With HSE06 hybrid DFT, we obtain for LaBO3 in Pnma, #62 a theoretical least direct gap of 6.72 eV and a theoretical band gap with spin-orbit coupling of 6.68 eV.
With HSE06 hybrid DFT, we obtain for lanthanum chromium selenide (LaCrSe3) in Pnma, #62 a theoretical least direct gap of 0.60 eV.
With HSE06 hybrid DFT, we obtain for K3SiF7 in P4/mbm, #127 a theoretical least direct gap of 8.58 eV.
With HSE06 hybrid DFT, we obtain for Hf2(CN2)N2 in P-3m1 a theoretical least direct gap of 3.87 eV and a theoretical band gap with spin-orbit coupling of 3.54 eV.